When the hexagonal WC(10-11)/rhombohedral Sb(0001) interface is calculated with r2SCAN+rVV10, the interfacial work of separation is 1.90 J m⁻², the shortest interatomic distance across the interface is 2.67 Å and the contact potential difference Φ(WC) − Φ(Sb) is -0.03 eV.
We ran r2SCAN+rVV10 on P63/mmc ScAl3C3(0001) on Cm ScAl3N4(010) [wurtzite (11-20)] and found that its interfacial work of separation is 2.21 J m⁻², its shortest interatomic distance across the interface is 1.97 Å and its interfacial dipole is -1.19 eV.